formula & space group & system & theory & calculated energy band gap [eV] & expt. \\
\hline
orthorhombic In3GaP3As & Pmm2, No. 25 & biaxially strained by +2.4% in the (001) plane & HSE06@PBE & 1.0 & - \\
orthorhombic Na2Ge2Se5 & Cmcm, No. 63 & - & PBE & 1.6 & - \\
tetragonal SnWO5 & I4mm, No. 107 & - & PBE & 2.0 & - \\
tetragonal RbCaInP2 & P-4m2, No. 115 & biaxially strained by -1.2% in the (001) plane & HSE06@PBE & 1.6 & - \\
BiCl3 & - & sheet & PBE & 3.4 & - \\
Hf3TiNb2N6 & P-3m1 & - & LAK & 0.0 & - \\
rutile MgF2 & P4_2/mnm, No. 136 & biaxially strained by +0.8% in the (001) plane & HSE06@PBE & 9.0 & unstrained MgF2 (P42/mnm): band gap 12.0 eV \\
rhombohedral HfSnO4 & R-3m, No. 166 & - & optB88-vdW & 1.9 & - \\